{"formula": "SrAg4PSb", "sg": "R3m", "case": "-3% biaxial strain in the (0001) plane", "xc": "DFT-PBEsol", "DOS within ~0.2 eV of EF [states/eV per atom]": 0.207, "energy difference ΔE with respect to the unstrained lattice [meV/atom]": 21.37, "direction-averaged in-plane stress σip (positive for tension) [GPa]": -5.515}
{"formula": "WC-type NbN", "sg": "P-6m2", "xc": "SCAN", "DOS within ~0.2 eV of EF [states/eV per atom]": 0.087}
{"formula": "VSSe", "sg": "P-6m2", "case": "(0001)-plane biaxial strain: -2%", "xc": "LDA (VWN)", "DOS within ~0.2 eV of EF [states/eV per atom]": 1.004, "largest atomic spin magnetic moment [μB]": 0.001}
{"formula": "NbW2Ge3Si3", "sg": "I4mm", "xc": "MS2", "DOS within ~0.2 eV of EF [states/eV per atom]": 0.245}